Computed values

According to GGA-PBE, trigonal platinum nickel telluride PtNiTe2 (P-3m1, trigonal) (uniaxially strained by -0.75% along [1-100]) has an average lateral strain of 0.314 %.
According to GGA-PBEsol, tetragonal thallium copper selenide TlCu4Se3 (P4/mmm, tetragonal) (uniaxially strained by -1% along [001]) has an average lateral strain of 0.390 %.
According to GGA-PBE, trigonal vanadium cobalt nickel silicide V3Co2NiSi3 (P3m1, trigonal) (uniaxially strained by +0.8% along [1-100]) has an average lateral strain of -0.211 %.
At the GGA-PBE level, tetragonal zirconium niobium oxide ZrNbO4 (P4/mmm, tetragonal) (uniaxially strained by +0.8% along [001]) shows an average lateral strain of -0.161 %.
According to GGA-PBEsol, tetragonal ZnGeSi2N4 (I-4, tetragonal) (uniaxially strained by -1% along [001]) has an average lateral strain of 0.375 %.
According to r²SCAN, tetragonal ordered BaZr0.5Ti0.5O3 (P4/mmm, tetragonal) (uniaxially strained by +1% along [001]) has an average lateral strain of -0.227 %.
At the LDA level, tetragonal barium lead zirconium oxide BaPbZr2O6 (P4/mmm, tetragonal) (uniaxially strained by -3% along [110]) shows an average lateral strain of 0.911 %.
According to PBE+D3(BJ), rhombohedral Hg2PI (R3m, rhombohedral) (uniaxially strained by +2.4% along [11-20]) has an average lateral strain of -0.832 %.
At the r²SCAN level, T-La2CuO4 (I4/mmm, tetragonal) (uniaxially strained by +2% along [001]) shows an average lateral strain of -0.557 %.
According to GGA-PBEsol, rhombohedral ordered LiTa0.5Nb0.5O3 (R3, rhombohedral) (uniaxially strained by +2% along [0001]) has an average lateral strain of -0.549 %.
At the GGA-PBE level, monoclinic ordered Sn0.5Ge1.5SiN4 (Pm, monoclinic) (uniaxially strained by -1.5% along [100]) shows an average lateral strain of 0.368 %.
At the GGA-PBE level, Ta2WN3 (P-6) (-2.25% uniaxial strain along [0001]) shows an average lateral strain of 0.638 %.